Relaxed structures from a DFT study of interstitial Au at the perfect 60° dislocation in Si (Fd-3m)

They can include metastable forms and reference structures, such as a clean host or a free molecule. Learned potentials proposed many of the starting structures, and made any amorphous part.

The defect in the dipole's cell (AuSi576, charge -1), relaxed in r2SCAN:
577
Lattice="18.2425 -18.9558 -1.0481 21.6862 18.9558 0.6063 0 0 15.3992" pbc="T T T"
Si 23.828 -0.401 -0.194
Si 25.973 0.431 -0.239
Si 17.631 -2.76 -0.062
Si 19.827 -16.197 0.011
Si 22.112 -15.399 0.023
Si 15.482 -3.596 0.006
Si 22.108 -3.559 -0.032
Si 24.315 -2.739 -0.013
Si 15.486 -15.431 0.066
Si 15.64 -13.08 0.134
Si 22.277 -13.031 0.072
Si 24.551 -12.269 0.113
Si 17.845 -12.248 0.089
Si 17.893 -9.889 0.107
Si 24.598 -9.875 0.111
Si 20.104 -9.084 0.083
Si 13.503 -6.831 0.144
Si 20.053 -6.721 0.052
Si 26.847 -6.648 0.126
Si 15.645 -5.949 0.087
Si 22.264 -5.925 0.051
Si 29.098 -3.313 0.142
Si 11.301 -3.178 0.142
Si 13.543 -9.149 0.174
Si 26.854 -9.075 0.17
Si 29.103 -5.764 0.19
Si 11.343 -9.879 0.34
Si 10.894 -0.93 0.329
Si 31.543 -2.632 0.35
Si 32.241 -0.319 0.449
Si 9.13 -6.141 0.48
Si 38.812 -0.425 0.521
Si 34.515 0.4 0.522
Si 6.914 -6.781 0.6
Si 9.146 -3.856 0.586
Si 34.953 2.736 0.729
Si 4.991 -2.744 0.754
Si 30.8 3.844 0.888
Si 33.028 6.771 0.877
Si 5.435 -0.409 0.969
Si 7.71 0.31 1.038
Si 1.156 0.415 0.979
Si 30.812 6.129 0.996
Si 29.056 0.912 1.138
Si 8.402 2.619 1.134
Si 28.598 9.869 1.135
Si 28.643 3.161 1.313
Si 10.844 3.288 1.342
Si 10.844 5.741 1.298
Si 26.435 6.826 1.317
Si 13.091 9.049 1.323
Si 26.396 9.143 1.296
Si 24.301 13.073 1.344
Si 17.678 5.913 1.428
Si 24.296 5.938 1.38
Si 13.098 6.627 1.365
Si 19.889 6.713 1.423
Si 19.836 9.077 1.396
Si 15.345 9.859 1.376
Si 22.047 9.884 1.368
Si 22.095 12.243 1.391
Si 15.392 12.254 1.375
Si 17.666 13.021 1.414
Si 24.457 15.424 1.416
Si 15.624 2.725 1.493
Si 22.31 2.75 1.528
Si 17.832 3.548 1.508
Si 24.46 3.583 1.451
Si 17.838 15.389 1.467
Si 20.122 16.189 1.478
Si 13.977 -0.457 1.673
Si 20.54 -0.411 1.72
Si 27.185 -0.292 1.725
Si 16.115 0.388 1.66
Si 22.716 0.407 1.719
Si 18.76 -15.397 1.947
Si 18.759 -3.567 1.881
Si 25.548 -3.495 1.944
Si 14.38 -2.807 1.926
Si 20.943 -2.759 1.869
Si 16.524 -16.235 1.971
Si 18.932 -13.037 2.003
Si 21.171 -12.236 1.998
Si 21.223 -9.868 2.007
Si 16.798 -9.096 2.037
Si 23.461 -9.078 2.025
Si 16.741 -6.743 2.013
Si 23.424 -6.698 1.988
Si 18.926 -5.927 1.969
Si 25.659 -5.881 2.027
Si 12.367 -3.906 2.046
Si 27.79 -2.606 1.998
Si 14.578 -12.261 2.067
Si 14.614 -9.924 2.095
Si 27.977 -9.921 2.115
Si 30.231 -6.621 2.142
Si 12.438 -6.188 2.122
Si 32.52 -5.879 2.246
Si 10.239 -9.161 2.303
Si 32.64 -3.492 2.285
Si 34.988 -2.76 2.35
Si 31.173 0.712 2.268
Si 10.232 -6.861 2.365
Si 35.506 -0.429 2.445
Si 5.866 -5.961 2.549
Si 8.127 -2.95 2.546
Si 37.776 0.383 2.458
Si 5.94 -3.635 2.647
Si 33.958 3.614 2.671
Si 10.849 -0.897 2.775
Si 31.753 2.939 2.758
Si 34.058 5.945 2.774
Si 2.194 -0.395 2.904
Si 4.482 0.408 2.94
Si 8.571 -0.669 2.958
Si 4.955 2.745 2.996
Si 29.717 6.832 2.969
Si 29.699 9.134 3.032
Si 7.302 3.466 3.061
Si 7.423 5.857 3.095
Si 27.545 6.064 3.222
Si 9.711 6.599 3.2
Si 11.966 9.9 3.226
Si 25.308 9.943 3.216
Si 12.152 2.624 3.322
Si 27.636 3.743 3.332
Si 14.29 5.873 3.308
Si 16.523 6.691 3.343
Si 23.189 6.737 3.301
Si 16.484 9.071 3.309
Si 23.135 9.09 3.284
Si 18.722 9.862 3.323
Si 18.773 12.23 3.336
Si 25.344 12.268 3.254
Si 21.014 13.032 3.33
Si 25.556 2.801 3.393
Si 14.4 3.492 3.384
Si 21.175 3.563 3.434
Si 21.007 5.921 3.353
Si 21.191 15.393 3.392
Si 23.435 16.223 3.372
Si 12.692 0.305 3.502
Si 18.994 2.75 3.454
Si 17.224 -0.423 3.627
Si 19.385 0.403 3.615
Si 23.921 -0.386 3.668
Si 26.087 0.488 3.65
Si 22.115 -3.55 3.815
Si 17.639 -2.765 3.796
Si 24.329 -2.734 3.839
Si 19.822 -16.195 3.863
Si 15.467 -15.43 3.903
Si 22.105 -15.392 3.873
Si 22.274 -13.027 3.922
Si 17.843 -12.249 3.936
Si 20.104 -9.082 3.931
Si 20.055 -6.717 3.898
Si 15.644 -5.955 3.942
Si 22.268 -5.918 3.9
Si 15.492 -3.6 3.852
Si 11.224 -2.998 3.856
Si 15.633 -13.076 3.973
Si 24.548 -12.264 3.96
Si 17.892 -9.889 3.955
Si 24.596 -9.871 3.959
Si 26.852 -9.072 4.019
Si 13.516 -6.871 4.049
Si 26.842 -6.646 3.977
Si 29.093 -5.759 4.038
Si 29.08 -3.306 3.986
Si 13.547 -9.181 4.053
Si 11.341 -9.902 4.196
Si 31.507 -2.638 4.193
Si 32.064 -0.302 4.209
Si 9.139 -6.095 4.318
Si 34.406 0.408 4.332
Si 6.925 -6.755 4.443
Si 9.139 -3.797 4.411
Si 38.802 -0.427 4.374
Si 5.018 -2.746 4.621
Si 34.925 2.735 4.563
Si 33.018 6.746 4.735
Si 1.132 0.42 4.821
Si 30.803 3.791 4.763
Si 5.541 -0.421 4.859
Si 30.804 6.088 4.856
Si 7.884 0.29 4.976
Si 8.437 2.626 4.994
Si 28.602 9.892 4.981
Si 26.422 6.87 5.114
Si 26.393 9.178 5.118
Si 10.86 3.298 5.2
Si 10.85 5.748 5.152
Si 24.293 5.957 5.219
Si 13.101 6.636 5.212
Si 13.09 9.061 5.17
Si 19.837 9.075 5.249
Si 15.346 9.861 5.226
Si 22.049 9.882 5.221
Si 22.098 12.242 5.245
Si 15.392 12.254 5.227
Si 24.309 13.067 5.207
Si 15.616 2.723 5.341
Si 28.702 3.014 5.278
Si 24.444 3.607 5.299
Si 17.676 5.909 5.281
Si 19.889 6.71 5.277
Si 17.665 13.019 5.265
Si 17.832 15.386 5.318
Si 24.475 15.421 5.281
Si 20.115 16.188 5.326
Si 22.302 2.76 5.369
Si 17.83 3.541 5.36
Si 13.847 -0.503 5.497
Si 20.551 -0.409 5.549
Si 16.013 0.376 5.496
Si 22.712 0.417 5.537
Si 27.224 -0.315 5.64
Si 18.768 -3.568 5.734
Si 20.95 -2.757 5.72
Si 16.503 -16.23 5.816
Si 18.748 -15.399 5.797
Si 21.167 -12.238 5.849
Si 23.422 -6.7 5.84
Si 18.935 -5.928 5.82
Si 12.295 -3.738 5.81
Si 25.544 -3.5 5.803
Si 14.382 -2.811 5.764
Si 18.926 -13.039 5.853
Si 14.593 -12.277 5.923
Si 21.22 -9.869 5.858
Si 16.803 -9.095 5.888
Si 23.459 -9.081 5.876
Si 16.751 -6.74 5.863
Si 12.39 -6.063 5.938
Si 25.656 -5.885 5.883
Si 27.787 -2.627 5.863
Si 14.631 -9.951 5.955
Si 27.976 -9.915 5.965
Si 30.227 -6.61 5.995
Si 10.242 -9.145 6.144
Si 32.515 -5.87 6.094
Si 32.634 -3.479 6.131
Si 10.224 -6.842 6.205
Si 34.979 -2.753 6.195
Si 31.35 0.651 6.22
Si 35.446 -0.414 6.266
Si 37.741 0.39 6.294
Si 29.064 0.913 6.315
Si 5.884 -5.956 6.405
Si 8.189 -2.95 6.42
Si 5.985 -3.626 6.512
Si 33.994 3.618 6.534
Si 31.806 2.931 6.628
Si 34.072 5.946 6.628
Si 2.173 -0.391 6.729
Si 4.442 0.419 6.746
Si 4.955 2.75 6.836
Si 29.709 6.847 6.811
Si 8.773 -0.726 6.916
Si 7.302 3.481 6.901
Si 7.421 5.868 6.94
Si 29.703 9.148 6.873
Si 27.498 6.187 7.04
Si 9.711 6.607 7.048
Si 27.563 3.907 7.1
Si 23.142 9.089 7.138
Si 11.964 9.909 7.075
Si 25.328 9.914 7.08
Si 25.363 12.251 7.112
Si 12.155 2.593 7.18
Si 25.547 2.813 7.215
Si 14.397 3.483 7.236
Si 14.286 5.867 7.158
Si 21.017 5.919 7.205
Si 16.519 6.688 7.193
Si 23.2 6.737 7.156
Si 16.481 9.069 7.159
Si 18.718 9.86 7.173
Si 18.768 12.228 7.188
Si 21.008 13.029 7.179
Si 21.181 15.39 7.238
Si 23.419 16.228 7.213
Si 19 2.75 7.305
Si 21.184 3.559 7.288
Si 17.225 -0.418 7.443
Si 12.756 0.279 7.425
Si 19.4 0.402 7.448
Si 23.822 -0.39 7.499
Si 25.947 0.477 7.464
Si 17.632 -2.76 7.639
Si 19.826 -16.197 7.708
Si 22.111 -15.399 7.721
Si 15.482 -3.596 7.706
Si 22.118 -3.551 7.667
Si 24.326 -2.723 7.693
Si 15.474 -15.432 7.769
Si 15.636 -13.081 7.835
Si 22.277 -13.031 7.771
Si 24.551 -12.268 7.813
Si 17.842 -12.248 7.789
Si 17.893 -9.888 7.806
Si 24.598 -9.873 7.811
Si 20.104 -9.082 7.783
Si 13.503 -6.832 7.844
Si 20.056 -6.718 7.752
Si 26.845 -6.644 7.831
Si 15.645 -5.949 7.787
Si 22.268 -5.919 7.753
Si 11.302 -3.178 7.842
Si 13.542 -9.15 7.874
Si 26.853 -9.072 7.872
Si 29.096 -5.753 7.9
Si 29.091 -3.3 7.852
Si 11.344 -9.882 8.04
Si 10.896 -0.93 8.03
Si 31.531 -2.639 8.059
Si 9.13 -6.141 8.18
Si 38.8 -0.421 8.211
Si 32.195 -0.332 8.155
Si 34.474 0.397 8.234
Si 6.915 -6.782 8.301
Si 9.147 -3.856 8.286
Si 34.939 2.731 8.432
Si 4.991 -2.745 8.454
Si 30.796 3.834 8.592
Si 33.027 6.767 8.578
Si 5.437 -0.41 8.668
Si 7.712 0.311 8.737
Si 1.148 0.416 8.671
Si 29.007 0.949 8.732
Si 30.814 6.12 8.696
Si 8.403 2.62 8.833
Si 28.599 9.868 8.836
Si 28.629 3.184 9.004
Si 10.845 3.289 9.041
Si 10.844 5.743 8.996
Si 26.44 6.819 9.025
Si 13.088 9.058 9.017
Si 26.399 9.137 9.001
Si 24.302 13.071 9.045
Si 24.461 3.592 9.149
Si 17.679 5.913 9.128
Si 24.296 5.942 9.08
Si 13.097 6.633 9.058
Si 19.89 6.712 9.124
Si 19.837 9.075 9.097
Si 15.343 9.864 9.074
Si 22.048 9.881 9.07
Si 22.096 12.24 9.092
Si 15.386 12.259 9.077
Si 17.661 13.025 9.114
Si 24.458 15.422 9.116
Si 15.626 2.725 9.192
Si 22.313 2.752 9.228
Si 17.834 3.548 9.208
Si 17.829 15.394 9.166
Si 20.115 16.191 9.175
Si 13.979 -0.457 9.373
Si 20.543 -0.409 9.42
Si 27.175 -0.274 9.407
Si 16.118 0.388 9.36
Si 22.719 0.41 9.421
Si 18.76 -15.395 9.644
Si 18.763 -3.565 9.58
Si 25.563 -3.49 9.649
Si 14.38 -2.808 9.626
Si 20.948 -2.757 9.569
Si 16.526 -16.234 9.668
Si 18.933 -13.036 9.701
Si 21.171 -12.235 9.697
Si 21.224 -9.867 9.707
Si 16.797 -9.098 9.736
Si 23.461 -9.077 9.725
Si 16.742 -6.744 9.712
Si 23.429 -6.696 9.69
Si 18.926 -5.926 9.668
Si 25.664 -5.882 9.738
Si 12.368 -3.907 9.746
Si 27.811 -2.588 9.722
Si 14.572 -12.266 9.768
Si 14.612 -9.928 9.795
Si 27.976 -9.924 9.814
Si 30.226 -6.629 9.848
Si 12.438 -6.189 9.822
Si 32.512 -5.878 9.949
Si 10.238 -9.164 10.003
Si 32.637 -3.491 9.994
Si 34.982 -2.751 10.049
Si 31.111 0.673 9.99
Si 10.232 -6.863 10.065
Si 35.511 -0.423 10.141
Si 5.866 -5.961 10.249
Si 8.127 -2.95 10.246
Si 37.775 0.385 10.152
Si 5.94 -3.635 10.347
Si 33.938 3.596 10.377
Si 10.849 -0.898 10.475
Si 31.727 2.91 10.469
Si 34.052 5.931 10.474
Si 2.191 -0.395 10.597
Si 4.479 0.407 10.636
Si 8.571 -0.668 10.658
Si 4.955 2.744 10.694
Si 29.719 6.825 10.669
Si 29.699 9.128 10.731
Si 7.301 3.465 10.759
Si 7.422 5.856 10.794
Si 27.553 6.041 10.929
Si 9.711 6.598 10.898
Si 11.965 9.899 10.924
Si 25.31 9.938 10.919
Si 12.152 2.624 11.021
Si 14.288 5.876 11.005
Si 16.523 6.693 11.041
Si 23.192 6.73 11.007
Si 16.482 9.073 11.008
Si 23.137 9.085 10.987
Si 18.721 9.862 11.022
Si 18.771 12.231 11.035
Si 25.345 12.264 10.956
Si 21.012 13.032 11.028
Si 25.552 2.799 11.092
Si 14.399 3.494 11.081
Si 21.179 3.56 11.135
Si 27.646 3.713 11.05
Si 21.009 5.919 11.055
Si 21.188 15.393 11.088
Si 23.432 16.224 11.069
Au 29.372 -0.727 11.19
Si 12.693 0.305 11.201
Si 18.996 2.75 11.154
Si 17.226 -0.422 11.327
Si 19.389 0.402 11.317
Si 26.087 0.496 11.346
Si 23.921 -0.385 11.368
Si 22.119 -3.549 11.515
Si 17.64 -2.765 11.495
Si 24.333 -2.733 11.537
Si 19.823 -16.196 11.558
Si 15.482 -15.416 11.601
Si 22.104 -15.394 11.57
Si 22.272 -13.031 11.62
Si 17.849 -12.243 11.635
Si 20.107 -9.08 11.63
Si 20.057 -6.715 11.597
Si 15.644 -5.956 11.641
Si 22.27 -5.918 11.599
Si 15.493 -3.601 11.551
Si 11.224 -2.998 11.556
Si 15.641 -13.067 11.672
Si 24.543 -12.271 11.659
Si 17.896 -9.885 11.654
Si 24.592 -9.882 11.658
Si 26.844 -9.088 11.719
Si 13.516 -6.872 11.748
Si 26.839 -6.675 11.679
Si 29.09 -3.341 11.698
Si 13.546 -9.183 11.753
Si 29.087 -5.812 11.758
Si 11.34 -9.906 11.895
Si 31.515 -2.637 11.905
Si 32.152 -0.301 11.914
Si 9.139 -6.096 12.017
Si 6.924 -6.756 12.142
Si 9.138 -3.798 12.11
Si 38.809 -0.429 12.065
Si 34.474 0.431 12.055
Si 5.016 -2.745 12.32
Si 34.949 2.749 12.264
Si 33.017 6.741 12.434
Si 1.134 0.421 12.515
Si 30.799 3.784 12.471
Si 5.537 -0.421 12.558
Si 30.802 6.083 12.559
Si 7.881 0.29 12.675
Si 8.435 2.626 12.693
Si 28.602 9.891 12.679
Si 26.428 6.856 12.818
Si 26.396 9.168 12.819
Si 10.859 3.297 12.899
Si 10.85 5.747 12.851
Si 24.298 5.944 12.927
Si 13.1 6.635 12.911
Si 13.09 9.058 12.869
Si 19.836 9.074 12.948
Si 15.345 9.861 12.925
Si 22.049 9.881 12.92
Si 22.097 12.242 12.943
Si 15.391 12.254 12.925
Si 24.307 13.069 12.905
Si 15.614 2.725 13.039
Si 28.718 2.968 13.005
Si 24.451 3.589 13.01
Si 17.675 5.909 12.98
Si 19.887 6.709 12.976
Si 17.663 13.02 12.963
Si 17.832 15.386 13.012
Si 24.472 15.423 12.979
Si 20.115 16.188 13.022
Si 22.304 2.754 13.073
Si 17.829 3.541 13.059
Si 13.847 -0.502 13.196
Si 16.013 0.377 13.195
Si 22.716 0.411 13.24
Si 20.553 -0.412 13.253
Si 27.291 -0.331 13.321
Si 18.767 -3.569 13.433
Si 20.949 -2.759 13.418
Si 16.513 -16.232 13.512
Si 18.754 -15.401 13.495
Si 21.168 -12.24 13.548
Si 23.42 -6.706 13.539
Si 18.935 -5.927 13.519
Si 12.295 -3.738 13.509
Si 25.539 -3.516 13.501
Si 14.382 -2.811 13.463
Si 18.928 -13.04 13.552
Si 14.599 -12.271 13.622
Si 21.22 -9.872 13.557
Si 16.805 -9.093 13.587
Si 23.458 -9.087 13.575
Si 16.751 -6.738 13.562
Si 12.389 -6.064 13.637
Si 25.654 -5.896 13.578
Si 27.786 -2.661 13.564
Si 14.634 -9.947 13.655
Si 27.978 -9.92 13.664
Si 30.237 -6.64 13.698
Si 10.241 -9.146 13.843
Si 32.52 -5.875 13.795
Si 32.652 -3.483 13.829
Si 10.223 -6.843 13.904
Si 34.997 -2.752 13.897
Si 31.412 0.658 13.915
Si 35.502 -0.42 13.969
Si 37.774 0.382 13.997
Si 5.883 -5.956 14.104
Si 8.188 -2.95 14.119
Si 29.123 0.867 14.08
Si 5.983 -3.626 14.21
Si 34.011 3.629 14.233
Si 31.825 2.942 14.331
Si 34.079 5.954 14.329
Si 2.17 -0.39 14.427
Si 4.44 0.419 14.446
Si 4.954 2.75 14.535
Si 29.709 6.848 14.51
Si 8.771 -0.725 14.615
Si 7.301 3.48 14.6
Si 7.421 5.866 14.639
Si 29.702 9.149 14.572
Si 27.504 6.168 14.744
Si 9.711 6.603 14.748
Si 27.574 3.883 14.81
Si 23.142 9.088 14.837
Si 11.972 9.894 14.783
Si 25.326 9.917 14.775
Si 25.362 12.253 14.809
Si 12.154 2.593 14.88
Si 25.562 2.785 14.932
Si 14.395 3.483 14.935
Si 14.284 5.868 14.858
Si 21.015 5.918 14.905
Si 16.518 6.688 14.892
Si 23.2 6.734 14.856
Si 16.48 9.068 14.858
Si 18.718 9.86 14.872
Si 18.769 12.229 14.884
Si 21.008 13.031 14.877
Si 21.181 15.391 14.935
Si 23.417 16.229 14.911
Si 18.997 2.749 15.004
Si 21.181 3.557 14.988
Si 17.222 -0.418 15.143
Si 12.755 0.279 15.124
Si 19.397 0.401 15.147
